Calculated properties

According to DFT-PBE, BN(110) (F4̄3m, No. 216) (12.8 Å film) has a nearest-neighbor distance averaged over all atoms of 1.537 Å, a geometric slab thickness excluding atomic radii of 11.53 Å and a minimum distance between any two atoms of 1.459 Å. At the DFT-PBEsol level, intermetallic RuIrCo₃(110) (I4mm, No. 107) (5.5 Å film) shows a nearest-neighbor distance averaged over all atoms of 2.409 Å, a geometric slab thickness excluding atomic radii of 3.664 Å and a minimum distance between any two atoms of 2.327 Å. At the DFT-r2SCAN level, the (0001) surface of A-type Y2O3 (P-3m1) (17.4 Å film) shows a nearest-neighbor distance averaged over all atoms of 2.272 Å, a geometric slab thickness excluding atomic radii of 15.89 Å and a minimum distance between any two atoms of 2.197 Å. At the DFT-PBEsol level, intermetallic RuFe₂Ni(110) (P4/mmm, No. 123) (6.3 Å film) shows a nearest-neighbor distance averaged over all atoms of 2.428 Å, a geometric slab thickness excluding atomic radii of 4.318 Å and a minimum distance between any two atoms of 2.361 Å. At the DFT-PBE level, the (11-20) surface of Zn2SSe (R3m) (5.9 Å film) shows a nearest-neighbor distance averaged over all atoms of 2.336 Å, a geometric slab thickness excluding atomic radii of 4.376 Å and a minimum distance between any two atoms of 2.278 Å. At the DFT-PBE level, cubic Ba₂YTaO₆(110) (12.0 Å film) shows a nearest-neighbor distance averaged over all atoms of 2.172 Å, a geometric slab thickness excluding atomic radii of 11.45 Å and a minimum distance between any two atoms of 1.865 Å. According to DFT-PBEsol, the (110) surface of MgV2O6 (C2/m) (13.0 Å film) has a nearest-neighbor distance averaged over all atoms of 1.725 Å, a geometric slab thickness excluding atomic radii of 12.24 Å and a minimum distance between any two atoms of 1.631 Å. At the DFT-PBEsol level, the (100) surface of CuSnO2 (P4/nmm) (5.7 Å film) shows a nearest-neighbor distance averaged over all atoms of 2.024 Å, a geometric slab thickness excluding atomic radii of 3.973 Å and a minimum distance between any two atoms of 1.872 Å. At the DFT-PBEsol level, a (010)-oriented surface of strontium calcium oxide (SrCa₃O₄) (C2/m, No. 12) (5.2 Å film) shows a nearest-neighbor distance averaged over all atoms of 2.316 Å, a geometric slab thickness excluding atomic radii of 3.493 Å and a minimum distance between any two atoms of 2.256 Å. At the DFT-PBEsol level, the (110) surface of rock-salt TaC (Fm-3m) (4.7 Å film) shows a nearest-neighbor distance averaged over all atoms of 2.170 Å, a geometric slab thickness excluding atomic radii of 3.165 Å and a minimum distance between any two atoms of 2.113 Å. At the DFT (LDA) level, the (11-20) surface of K2ClBr (R-3m) (8.8 Å film) shows a nearest-neighbor distance averaged over all atoms of 3.011 Å, a geometric slab thickness excluding atomic radii of 6.726 Å and a minimum distance between any two atoms of 2.963 Å. At the DFT-r2SCAN level, the (010) surface of HfTa2C3 (Immm) (4.5 Å film) shows a nearest-neighbor distance averaged over all atoms of 2.165 Å, a geometric slab thickness excluding atomic radii of 2.326 Å and a minimum distance between any two atoms of 2.124 Å. According to DFT-PBEsol, a (001)-oriented surface of zirconium titanium oxide (ZrTiO₄) (P2/c, No. 13) (7.6 Å film) has a nearest-neighbor distance averaged over all atoms of 1.922 Å, a geometric slab thickness excluding atomic radii of 6.066 Å and a minimum distance between any two atoms of 1.792 Å. At the DFT-r2SCAN level, CrNb₂CN₂(010) (Imm2, No. 44) (8.6 Å film) shows a nearest-neighbor distance averaged over all atoms of 2.079 Å, a geometric slab thickness excluding atomic radii of 6.851 Å and a minimum distance between any two atoms of 1.968 Å. According to DFT-PBE, the (10-10) surface of Hf2TiN3 (P-3m1) (5.5 Å film) has a nearest-neighbor distance averaged over all atoms of 2.026 Å, a geometric slab thickness excluding atomic radii of 4.205 Å and a minimum distance between any two atoms of 1.926 Å. At the DFT-PBEsol level, the (100) surface of TiNiGe2 (Pmn21) (3.9 Å film) shows a nearest-neighbor distance averaged over all atoms of 2.436 Å, a geometric slab thickness excluding atomic radii of 2.802 Å and a minimum distance between any two atoms of 2.400 Å. According to DFT-PBEsol, Sn₂CGe(100) (Pmn2₁, No. 31) (3.9 Å film) has a nearest-neighbor distance averaged over all atoms of 2.217 Å, a geometric slab thickness excluding atomic radii of 3.412 Å and a minimum distance between any two atoms of 2.066 Å. According to DFT-PBE, a (112̄0)-oriented surface of manganese titanium antimonide (MnTiSb₂) (P3̄m1, No. 164) (4.0 Å film) has a nearest-neighbor distance averaged over all atoms of 2.713 Å, a geometric slab thickness excluding atomic radii of 2.847 Å and a minimum distance between any two atoms of 2.709 Å. According to DFT-PBEsol, the (110) surface of WCuAl4 (Cmme) (9.0 Å film) has a nearest-neighbor distance averaged over all atoms of 2.511 Å, a geometric slab thickness excluding atomic radii of 7.031 Å and a minimum distance between any two atoms of 2.428 Å. According to DFT-PBE, Pb₃STe₂(101̄0) (P3̄m1, No. 164) (11.7 Å film) has a nearest-neighbor distance averaged over all atoms of 3.000 Å, a geometric slab thickness excluding atomic radii of 10.75 Å and a minimum distance between any two atoms of 2.798 Å. At the DFT (LDA) level, a (110)-oriented surface of stishovite (SiO₂) (8.8 Å film) shows a nearest-neighbor distance averaged over all atoms of 1.726 Å, a geometric slab thickness excluding atomic radii of 8.210 Å and a minimum distance between any two atoms of 1.668 Å. At the DFT-PBE level, ε-TaN(101̄0) (P6̄2m, No. 189) (7.5 Å film) shows a nearest-neighbor distance averaged over all atoms of 2.092 Å, a geometric slab thickness excluding atomic radii of 5.629 Å and a minimum distance between any two atoms of 2.055 Å. According to DFT-PBEsol, hcp Fe(0001) (P6₃/mmc, No. 194) (9.6 Å film) (remark: doubtful) has a nearest-neighbor distance averaged over all atoms of 2.338 Å, a geometric slab thickness excluding atomic radii of 7.580 Å and a minimum distance between any two atoms of 2.325 Å. According to DFT-PBEsol, Ga₃AlP₃As(112̄0) (R3m, No. 160) (7.8 Å film) has a nearest-neighbor distance averaged over all atoms of 2.345 Å, a geometric slab thickness excluding atomic radii of 6.604 Å and a minimum distance between any two atoms of 2.319 Å.